formula  space group  case  theory  remark  substitution energy [eV]
In3Ga5As7Sb  P1  Al substituting for Ga (site 2 of 5), 1 in 10  PET-MAD-S 1.6 (machine-learned potential)  -  -0.3
Sc<sub>2</sub>HfRu<sub>3</sub>  No. 164  Pd dopant on a Ru site (PdRu) (next to 1 Hf and 7 Sc), 1 in 18  DFT (r2SCAN)  -  -1.1
LiH<sub>2</sub>OCl  No. 51  N dopant on an O site (NO), 1 in 8  DFT (r2SCAN)  -  4.4
Sn3Si5C6Ge2  P1  Al substituting for Si (site 5 of 5), 1 in 10  PET-MAD-S 1.6 (machine-learned potential)  -  -0.6
Ca<sub>2</sub>Pt<sub>7</sub>GaSi<sub>3</sub>  No. 119  La dopant on a Ca site (LaCa), 1 in 4  r²SCAN+SOC  doubtful: it includes the strain energy of another functional's geometry  -0.5
wolframite-type MgWO4  P2/c  Ge substituting for W, 1 in 8  hybrid DFT (HSE06)  doubtful: two programs disagree under PBEsol  6.5
NbS  P-3m1  B substituting for S, 1 in 18  SevenNet-l3i5 (machine-learned potential)  -  0.5
ZrAgZnSn  No. 47  Cd dopant on a Sn site (CdSn), 1 in 8  DFT (LDA)  doubtful: it includes the strain energy of another functional's geometry  0.8
WRh3  P63/mmc  Mo substituting for W, 1 in 6  DFT (PBEsol)  -  0.1
MgZrSb<sub>2</sub>  No. 164  Ag dopant on a Mg site (AgMg), 1 in 9  hybrid DFT (HSE06)  -  1.1
CdZn<sub>7</sub>S<sub>8</sub>  No. 6  Al dopant on a Zn site (AlZn) (site 4 of 7), 1 in 14  optB88-vdW  doubtful: it includes the strain energy of another functional's geometry  0.7
InGaZnO4  R3m  B substituting for Ga, 1 in 4  DFT (PBEsol)  -  1.0
MgCu2SiSe4  Pmn21  Cd substituting for Si, 1 in 4  DFT (r2SCAN)  -  0.9
Ir3Si2  P-3m1  Cu substituting for Ir (11-fold site), 1 in 18  BEEF-vdW  -  1.5
hexagonal delafossite ScCuO<sub>2</sub>  -  Mn dopant on a Sc site (MnSc), 1 in 8  DFT (PBEsol)  doubtful: two programs disagree under PBEsol  5.2
Al6C3N2  R-3m  Br substituting for C (4-fold site), 1 in 9  vdW-DF  doubtful: it includes the strain energy of another functional's geometry  3.4
TiAl3-type TaPd<sub>3</sub>  -  Sn dopant on a Pd site (SnPd) (site 2 of 2), 1 in 27  SCAN+rVV10  doubtful: it includes the strain energy of another functional's geometry  1.2
IrZn<sub>15</sub>  No. 187  Ag dopant on a Zn site (AgZn) (site 1 of 5), 1 in 45  DFT (r2SCAN)  -  0.0
wurtz-stannite MgCu<sub>2</sub>SiS<sub>4</sub>  -  Sb dopant on a Mg site (SbMg), 1 in 4  DFT (PBEsol)  -  4.0
In<sub>5</sub>AsSb<sub>4</sub>  No. 82  Te dopant on a Sb site (TeSb), 1 in 12  r²SCAN+SOC  doubtful: it includes the strain energy of another functional's geometry  -0.1
Ag<sub>4</sub>In<sub>5</sub>  No. 12  Ga dopant on an In site (GaIn) (10-fold site), 1 in 15  DFT (LDA)  doubtful: it includes the strain energy of another functional's geometry  0.0
AuAg<sub>2</sub>Sn  No. 123  Cd dopant on a Sn site (CdSn), 1 in 8  DFT (r2SCAN)  -  -0.5
NbAs (niobium arsenide)  No. 109  In dopant on a Nb site (InNb), 1 in 18  N12  doubtful  3.7
In3Ga2PSb4  R3m  Bi substituting for Sb (site 2 of 4), 1 in 16  hybrid DFT (HSE06)  doubtful: it includes the strain energy of another functional's geometry  0.4